{"formula": "unsupported (101) nanosheet comprising 8 cationic layers of orthorhombic Pca21-Hf0.5Zr0.5O2", "case": "P_s along c, interleaved Hf and Zr atomic layers, nothing adsorbed", "xc": "r²SCAN+rVV10", "remark": "this method missed its lab check", "percent change in the distance between cation planes 7 and 8 with respect to the bulk (counting from the positively polarized surface) [%]": -11.8}
{"formula": "CH3C(C)CH3(ads) → CH3C(C)CH2(ads) + H(ads) on Si-terminated TaSi2(10-12)", "xc": "optB88-vdW//rev-vdW-DF2", "remark": "not checked against measurements; the surface itself rearranges", "ΔE of reaction with adsorbates at infinite separation [eV]": -0.16}
{"formula": "encounter complex in the gas-phase protolytic reaction of RhCl3 with HI yielding RhCl2I and HCl", "case": "S = 0", "xc": "ωB97X-D3(BJ)", "remark": "a ground state's spin is unsure", "ΔS with respect to the free reactants at 298 K and 1 bar [J/(mol K)]": -124.3}
{"formula": "amorphous In-Ga-Zn oxide (In:Ga:Zn = 4:2:3)", "case": "O atom (of a hydroxyl; neighbours Ga at 1.90 Å (which has 5 O), Zn at 1.96 Å (4 O); H at 0.981 Å; 0.98 Å from the defect) at interstitial H (charge -1; as a hydroxyl; nearest metals Zn at 2.4 Å, Ga at 2.5 Å, Zn at 3.0 Å, In at 3.2 Å and Ga at 3.3 Å)", "xc": "r²SCAN ΔSCF", "remark": "a learned potential made the glass; it may ionize in a larger cell; metals trap two of the electrons, and in HSE06 such forms are almost never as stable as charge +1; includes a lasting rearrangement of the glass; without the cell's charged background, about 0.2 eV higher per unit of positive charge", "O 1s core-level shift (CLS) from the mean O binding energy in the pristine film [eV]": 1.48}
{"formula": "amorphous SiO2 with 4.1 OH per nm²", "case": "band of the antisymmetric C-H stretch of CH2 bonded to C and Si (mixed with the antisymmetric C-H stretch of CH2 bonded to two C; one mode per cell) at the reacting site after the step O-H* + Si(nPr)Cl3 → O-Si(nPr)Cl2* + HCl, 1.5 nm² cell", "xc": "PBEsol", "remark": "not checked against measurements; one small patch, and a learned potential made the glass; the product may have lower forms", "per-cell infrared absorption intensity for light polarized normal to the surface [km/mol]": 1.9}
{"formula": "MoF5 adsorbed on Si-terminated tetragonal MoSi2(112)", "xc": "detailed balance with unit sticking on rev-vdW-DF2", "remark": "this method missed its lab check on binding energies", "log10 of the desorption rate constant in s⁻¹ at 200 °C": -10.3, "log10 of the desorption rate constant in s⁻¹ at 300 °C": -5.3, "log10 of the desorption rate constant in s⁻¹ at 400 °C": -1.9}
{"formula": "Zr2Al2O7 in non-crystalline form", "case": "reaction Al-O + HF → Al-F + H-O of one molecule with one Al-O bond, at one 1.76 Å bond picked for a low product, with the attacked Al bonded to 4 O, and the leaving O to 3 Al at angles of 116° and 141° to the bond, in the product", "xc": "r²SCAN+rVV10", "remark": "a learned potential made the glass; other bonds change too; the molecule splits at another bond first; the attacked bond doesn't fully break", "partial charge of the attacked aluminum from Bader analysis [e]": 2.51, "Bader charge on the leaving O atom [e]": -1.53, "atoms-in-molecules (AIM) net charge of the molecule's fluorine [e]": -0.91, "Bader effective charge of the H atom that undergoes transfer [e]": 0.64}
{"formula": "BSG dielectric containing four boron atoms per 15 silicon atoms (represented by Si30B8O72)", "case": "reaction Si-O + HF → Si-F + H-O of one molecule with one Si-O bond, one 1.63 Å bond screened for low product energy, nearest neighbours 4 O for the attacked Si and 1 B plus 1 Si for the leaving O, whose bond angle is 137°", "xc": "r²SCAN+rVV10", "remark": "this method missed its lab check on reaction energies; the glass is a bond-switching model", "reaction free energy (25 °C, 1 bar of each gas) [eV]": -0.50, "reaction free energy (400 °C, 1 bar of each gas) [eV]": 0.07, "reaction free energy (900 °C, 1 bar of each gas) [eV]": 0.81}